[BEEF-vdW] Hf4Co2Cd5 intermetallic in P2/m, #10: net magnetic moment = 0.0 μB/atom
[r2SCAN meta-GGA] calcium titanium nitride (CaTi3N) in P4/mmm, #123: formation energy = -0.3 eV/atom
[r2SCAN meta-GGA] zirconium molybdenum boride (Zr9Mo4B) in P63/mmc, #194: formation energy = -0.1 eV/atom
[r2SCAN meta-GGA] La12Ni6Ga in Im-3, (211) surface, no spin: work function = 2.7 eV
[r2SCAN meta-GGA] Cu13Si2 in P-1, (031) surface (remark: on (031), C next to Cu, O to Cu and Si): barrier to splitting gaseous CO2 in r2SCAN = 0.786 eV, energy of CO2's fragments side by side in r2SCAN = -0.13 eV
[r2SCAN, against HSE06's band edges] Al2Si2O7 in C2/c, interstitial P: defect's donor level, below the conduction-band bottom = 3.70 eV, defect's acceptor level, above the valence-band top = 4.89 eV, defect's deepest level, from the nearer band edge = 3.49 eV
[r2SCAN meta-GGA] strontium zirconium oxide (Sr4Zr3O10) in Pbca, #61: shear modulus = 73 GPa, Young's modulus = 187 GPa
[HSE06 hybrid DFT] lutetium bismuth oxide (Lu3BiO6) in R-3, #148: theoretical band gap = 3.8 eV